Simulation summary

| Formula | Case | Theory | Remark | Local s spin magnetization inside the PAW sphere [electrons] | Spin-up minus spin-down p occupancy of the atom's PAW sphere [electrons] | l = 2 spin population in the atom's PAW augmentation sphere [electrons] |
|---|---|---|---|---|---|---|
| a-InGaZnO4 (low density, 5.53 g/cc) | In atom (neighbours O at 2.06, 2.07, 2.07 and 2.08 Å; nearest metal In at 3.26 Å; 2.54 Å from the defect) at an O vacancy (charge +1; the missing O was bonded to 4 In; nearest metals In at 2.2 Å, In at 2.3 Å, In at 2.5 Å, In at 2.5 Å and Ga at 3.5 Å) | r2SCAN meta-GGA | a learned potential made the glass; this form is never the stable one in HSE06 | 0.002 | -0.001 | 0.000 |